Calculated properties

ScRuSn (I4/mmm) by r²SCAN => C$_{abs}$/V of a small sphere in water (400–700 nm) 12 μm²/μm³, C$_{abs}$/V of a small sphere in water (700–1350 nm) 4.0 μm²/μm³
Cs$_{2}$AcBiSe$_{4}$ (P2/m) by r2SCAN+rVV10 => E above hull 11 meV per atom, atomisation energy per atom 3.85 eV per atom, ρ 5.89 g cm⁻³, ΔH$_{f}$ (incl. SOC) -1.463 eV per atom
MgIr2Zn6 (R-3m) by r²SCAN => imaginary dielectric function ε$_{2}$ (interband only) at 0.5 eV 70, imaginary dielectric function ε$_{2}$ (interband only) at 0.75 eV 31, imaginary dielectric function ε$_{2}$ (interband only) at 1 eV 23, imaginary dielectric function ε$_{2}$ (interband only) at 1.25 eV 19, imaginary dielectric function ε$_{2}$ (interband only) at 1.5 eV 18, imaginary dielectric function ε$_{2}$ (interband only) at 2 eV 15
Ba2MgIn4Al3 (P-4m2) by r²SCAN => Ba 5d PDOS at E$_{F}$ (states/eV/Ba atom) 0.26, In 5s PDOS at E$_{F}$ (states/eV/In atom) 0.052, In 5p PDOS at E$_{F}$ (states/eV/In atom) 0.28, Al 3p PDOS at E$_{F}$ (states/eV/Al atom) 0.14
ordered CuInTe$_{1.5}$S$_{0.5}$ (C2) by r2SCAN+rVV10 => K$_{0}$ 57 GPa
γ-aluminum hydride by r²SCAN => 3p-projected electron count per Al site in the occupied bands 1.6, centre of gravity of the occupied Al 3p states with respect to the top of the valence band -3.43 eV, 1s-projected electron count per H site in the occupied bands 1.2, centre of gravity of the occupied H 1s states with respect to the top of the valence band -2.93 eV
Fe14CoRu (Cmmm) by r²SCAN => formation enthalpy -0.02 eV per atom
SrCaCdAs$_{2}$ (Cmc2$_{1}$) by r2SCAN+rVV10 => electron effective mass for density of states calculations 0.17 m_0, conduction-band effective DOS at 300 K 1.8e+18 per cm³, gap to the next-higher conduction band 0.34 eV, hole mass 0.45 m_0, valence-band density-of-states effective mass 0.57 m_0, effective density of states at the valence band edge at 300 K 1.1e+19 per cm³
Cs$_{3}$Sr$_{2}$Br$_{2}$Cl$_{5}$ (I4/mmm) by r2SCAN+rVV10 => volume 38.0 Å³ per atom
LaPdIn5 (P4/mmm) by r²SCAN => volume 24.7 Å³ per atom
6H-Ba₃CeRu₂O₉ by r²SCAN => 4d-projected electron count per Ru site in the occupied bands 5.9, centre of gravity of the occupied Ru 4d states with respect to the top of the valence band -4.04 eV, 2p-projected electron count per O site in the occupied bands 4.9, centre of gravity of the occupied O 2p states with respect to the top of the valence band -3.80 eV
ordered Ba$_{0.5}$Sr$_{0.5}$Au (Amm2) by r²SCAN => electronic density of states at the Fermi level N(E$_{F}$) 0.65 per eV per atom